intermediate of the gas-phase ligand exchange Ni(tmeda)Cl2 + AlI3 → Ni(tmeda)ClI + AlClI2, triplet, with both the old and the new bonds; tmeda: tetramethylethylenediamine by ωB97X-D3(BJ) -> Al–Cl distance (bond formed in the reaction) 2.18 Å, aluminum-chlorine bond order from Mayer analysis for the bond that the reaction forms 0.88
the product complex of the gas-phase ligand exchange SnCl2 + Al(N(CH3)2)3 → Sn(N(CH3)2)Cl + Al(N(CH3)2)2Cl, singlet by ωB97X-D3(BJ) -> Al–Cl distance (bond formed in the reaction) 2.14 Å, aluminum-chlorine bond order from Mayer analysis for the bond that the reaction forms 1.13
the product complex of the gas-phase ligand exchange TaH2Cl3 + AlH3 → TaH3Cl2 + AlH2Cl, singlet by ωB97X-D3(BJ) -> Al–Cl distance (bond formed in the reaction) 2.10 Å, aluminum-chlorine bond order from Mayer analysis for the bond that the reaction forms 1.15
product complex of the gas-phase ligand exchange NiCl2 + Al(N(CH3)2)3 → Ni(N(CH3)2)Cl + Al(N(CH3)2)2Cl, triplet spin state by ωB97X-V -> Al–Cl distance (bond formed in the reaction) 2.15 Å, aluminum-chlorine bond order from Mayer analysis for the bond that the reaction forms 1.12
reactant-side complex (gas-phase ligand exchange, Sn(CH₃)Cl₃ + Al(CH₃)₃ → Sn(CH₃)₂Cl₂ + Al(CH₃)₂Cl), multiplicity = 1 by ωB97X-D3(BJ) -> Al–Cl distance (bond formed in the reaction) 2.56 Å, aluminum-chlorine bond order from Mayer analysis for the bond that the reaction forms 0.31
gas-phase ligand-exchange TS for SiCl₃CH₃ + Al(CH₃)₃ → SiCl₂(CH₃)₂ + Al(CH₃)₂Cl, on the S = 0 spin surface by ωB97X-D3(BJ) -> bond-forming Al···Cl distance 2.28 Å, forming-bond Al-Cl Mayer BO 0.60
post-reaction complex for the gas-phase ligand metathesis VOCl₃ + Al(C₂H₅)₃ → VO(C₂H₅)Cl₂ + Al(C₂H₅)₂Cl, multiplicity = 1 by ωB97X-D3(BJ) -> Al–Cl distance (bond formed in the reaction) 2.17 Å, aluminum-chlorine bond order from Mayer analysis for the bond that the reaction forms 0.98